DFT results

[HSE06 hybrid DFT] near-interface Ti_Hf in an a-HfO2/a-InGaZn4O7 stack, 5-coordinated site (all O) in amorphous HfO2, 0.7 Å away from interface 1 (remark: one site in one model; shallow levels aren't counted): equilibrium charge state over the entire bandgap of amorphous InGaZn4O7 = 0.00 e